Computed values

formula & space group & system & measured & functional & remark & result \\
\hline
YAlTe3 & Ama2 & - & - & a fit to the RPA's screening (on r²SCAN's bands) & - & inverse screening length μ 1.10 Å⁻¹ \\
BaMn2Fe4O11 & P63/mmc & - & - & r²SCAN+U & - & D_calc 5.60 g/cm3; formation energy ΔEcp relative to the most competing phases 51 meV/atom \\
ScYSrTe4 & P2/m & - & - & r²SCAN+rVV10 & - & G-modulus 23 GPa; Young's modulus 58 GPa \\
ilmenite-type LiNbO3 & R-3 & - & LiNbO3 (R3c): shear modulus = 68 GPa, Young's modulus = 170 GPa & r²SCAN & - & G-modulus 40.7 GPa; Young's modulus 106 GPa \\
Ga3LiCs2F12 (12-32) & R-3m & - & - & r²SCAN & - & surface energy σ 0.5 J m-2 \\
GaAgSeS & Cc & - & - & AMSET without the carriers' screening of phonons (r²SCAN's bands fitted to HSE06's, with spin-orbit coupling) & - & electron mobility at 300 K (AMSET) 349 cm²/(V s); n-type PF_max at 300 K calculated with AMSET 3.1 μW/(cm K²); AMSET-predicted Seebeck coefficient α at 300 K for 10¹⁹ cm⁻³ electron doping -101 μV/K; maximum figure of merit zT under electron doping at 300 K using an assumed lattice thermal conductivity 0.09; AMSET electron mobility along the second-best axis at 300 K 339 cm²/(V s); polar optical phonon scattering rate of electrons in the pure crystal at 300 K 28.8 per ps \\
Ti13Ni2 & P-1 & - & - & r²SCAN+rVV10 & - & calculated energy band gap 0.0 eV \\
SrNb6O16 & Amm2 & (010) surface & - & r²SCAN & - & surface energy σ 1.1 J m-2 \\
chalcopyrite AlAgTe2 & - & - & - & r²SCAN+rVV10 with independent particles and HSE06's gap, at long wavelengths & - & independent-particle birefringence Δn in the long-wavelength limit 0.032; long-wavelength refractive index (IPA) 2.73 \\
Mo2LiO4 & Imma & - & - & r²SCAN+U & - & calculated energy band gap 1.5 eV \\
Pd5Hg2In & I4/mmm & - & - & r²SCAN & - & principal plasma energy ratio ħω_p,mid/ħω_p,max 0.84; flat-surface solar absorptance 37 %; daylight transmittance at a film thickness of 10 nm 30 %; plasmonic FOM (−Re ε/Im ε) at 633 nm 0.51; R(633 nm) 63 %; difference in %R between polarizations (λ = 633 nm) 5 points \\
Ga2BaGeSe6 & P1 & - & - & r²SCAN & - & calculated EP at the smallest direct gap 2.96 eV \\
ordered Mg0.5Hg0.5Te & I-42d & temperature: 300 & - & derived from AMSET without the carriers' screening of phonons (r²SCAN's bands fitted to HSE06's, with spin-orbit coupling), and from the phonons' Boltzmann equation (r²SCAN) & - & maximum n-type thermoelectric figure of merit at 900 K (κL scaled from 300 K) 0.793 \\
BiBaSb & P21/m & wavelength: 1550, thickness: 10 & - & r²SCAN & only rough, in a semimetal & principal plasma energy ratio ħω_p,mid/ħω_p,max 0.73 \\
AsTe & Fm-3m & - & - & r²SCAN+rVV10 & - & unscreened plasma frequency along a 11.47 eV; plasma frequency for light polarized along b 11.47 eV; ħω_p,c 11.47 eV; plasma frequency maximized over polarization directions 11.47 eV \\
Ga2Bi2Te5 & P-3m1 & - & - & r²SCAN & - & width of the energy window where the principal components of Re ε differ in sign 0.00 eV; chroma C* 8; CIELAB L* 82; a* (CIE 1976 L*a*b*) 1; CIELAB b* -8; smallest eigenvalue of the plasma frequency tensor 2.88 eV \\